Simulation summary

Crystal	Case	Method	Remark	E − E(AcBbA BcCaB) [meV per unit cell]	vdW gap d_vdW (atomic plane to atomic plane) [Å]
bilayer of α-In2Se3-type Ga2Te3 (fourfold side down) on α-In2Se3-type Ga2Te3 (fourfold side up) in AcBbA AbBcA stacking	stacking order: bottom → top, anions: uppercase	rev-vdW-DF2	not checked against measurements; rough, as the gap is nearly or fully closed; a layer's own planes slip at some shifts, so it may keep its form only by symmetry; sensitive to the choice of valence shells	93.68	4.217
bilayer of α-In2Se3-type Al2Se3 (fourfold side down) on α-In2Se3-type Al2Se3 (fourfold side up) midway between AcBbA BcCaB and AcBbA CaAbC stacking	stacking order: bottom → top, anions: uppercase	optB86b-vdW	not checked against measurements; sensitive to the choice of valence shells	14.12	3.398